Calculated properties

Formula; Space group; Method; Result
Mg16MnAl12; #8; r2SCAN; mean atomic volume 19.4 A^3/atom
Tl3TmSb2Se6; C2/m; r2SCAN+rVV10; ΔH_f -0.79 eV per atom
Nb5B2P; #140; r2SCAN; B_0 239 GPa
AlNbCl8; #63; r2SCAN+rVV10; "hull distance 20 meV/atom; cohesive energy per atom 3.77 eV per atom; D_calc 2.52 g/cc"
Li2FeO2; #12; HSE06; calculated smallest direct gap 3.38 eV
LaNiRhGe2; #119; r2SCAN; "real relative permittivity (n² − k²) at 633 nm 3.8; ε_2 at 633 nm 14"
SrAg2ScF8; P-1; r2SCAN; "elastic stiffness constant C45 -0.8 GPa; elastic stiffness constant C46 7.6 GPa; elastic stiffness constant C56 -2.3 GPa"
Rb4CeO4; #2; r2SCAN; ΔH_f -2.07 eV per atom
Ba3Cu2Al2F16; #4; r2SCAN; "bandgap pressure coefficient α_P -16.3 meV/GPa; calculated band-gap deformation potential dE_g/d ln V 1.03 eV; calculated change in the smallest direct energy gap per unit volumetric strain 1.03 eV; logarithmic volume derivative of the magnetic moment 0.02; bulk modulus 63.1 GPa"
Ca3Pd3Sn; Cmcm; r2SCAN; "plasma energy ħω_p 3.34 eV; root mean square (RMS) electron velocity on the Fermi surface 4.43 ×10⁵ m/s; figure of merit ρ_0λ 20.8 ×10⁻¹⁶ Ω m²; plasma frequency along the direction where it is lowest 2.35 eV; highest plasma frequency ω_p in any direction 3.92 eV; figure of merit ρλ along the optimal transport axis 16.9 ×10⁻¹⁶ Ω m²"
Cs2NbCl5F; #107; r2SCAN+rVV10; "mean Bader charge on cesium atoms 0.88 e; mean Bader charge on niobium atoms 2.31 e; mean Bader charge on chlorine atoms -0.68 e; mean Bader charge on fluorine atoms -0.68 e"
Na2Pb3USe6; #12; r2SCAN+rVV10; magnetization M 0.00 Bohr magnetons per atom